First-principles data

Crystal & Symmetry & Functional & Cell volume per atom [Å3/atom] \\
\hline
Cu$_{3}$GaO$_{6}$ & Pc, No. 7 & DFT (r2SCAN) & 9 \\